## wurtzite AlN in P63mc, Hf on Al's site next to a vacancy of Al, charge +1, spin 3/2, about Cs symmetry, nucleus: N with 3 Al at 1.87 to 1.89 Å, with the most spin, mean of 2 alike
PBEsol on HSE06 geometries results
remark: the ground state is unsure
isotropic ¹⁴N hfcc: 7.01 MHz
axial part b of the ¹⁴N hyperfine interaction (A∥ = a_iso + 2b): 10.7 MHz
¹⁴N quadrupole coupling constant e²qQ/h: 4.72 MHz
spin density integrated over the atom's Voronoi cell: 0.727 electrons

## h-BN, (N_B + H_i) complex, at the measured lattice, charge 0, spin 1/2, about Cs symmetry, nucleus: N with 1 N at 1.40 Å and 2 B at 1.44 to 1.48 Å, 1.4 Å from the atom with the most spin, mean of 2 alike
hybrid DFT (HSE06) results
isotropic ¹⁴N hfcc: -1.56 MHz
axial part b of the ¹⁴N hyperfine interaction (A∥ = a_iso + 2b): 3.71 MHz
¹⁴N quadrupole coupling constant e²qQ/h: 3.73 MHz
EFG asymmetry parameter η: 0.41
spin density integrated over the atom's Voronoi cell: 0.064 electrons
atomic p spin population ρ_p (PAW sphere): 0.029 electrons

## beta-Si3N4 in P63/m, Pd on Si's site, charge 0, spin 1, about C1 symmetry, nucleus: N with 2 Si at 1.71 to 1.72 Å and 1 Pd at 1.88 Å, 1.88 Å from the atom with the most spin
DD-PBE0 on HSE06 geometries results
remark: the ground state is unsure
isotropic ¹⁴N hfcc: 8.05 MHz
axial part b of the ¹⁴N hyperfine interaction (A∥ = a_iso + 2b): 6.45 MHz
¹⁴N quadrupole coupling constant e²qQ/h: 2.51 MHz
spin density integrated over the atom's Voronoi cell: 0.312 electrons

## hexagonal GaN, N_Ga center, charge -2, spin 1, about C1 symmetry, nucleus: N with 1 N at 1.27 Å and 1 Ga at 1.91 Å, part of the defect and with the most spin
hybrid DFT (HSE06) results
remark: the state is in doubt; the ground state is unsure
isotropic ¹⁴N hfcc: 35.0 MHz
axial part b of the ¹⁴N hyperfine interaction (A∥ = a_iso + 2b): -14.9 MHz
¹⁴N quadrupole coupling constant e²qQ/h: -0.69 MHz
EFG asymmetry parameter η: 0.09
spin density integrated over the atom's Voronoi cell: 1.049 electrons
PAW-sphere s spin population of the atom: 0.036 electrons